- strontium nickelate (SrNiO3) (Pm-3m, #221): MN15-L (remark: doubtful) magnetization M 0.00 μ_B/atom
- vanadium(III) chloride (VCl3), 2D sheet: GGA-PBEsol magnetization M 0.50 μ_B/atom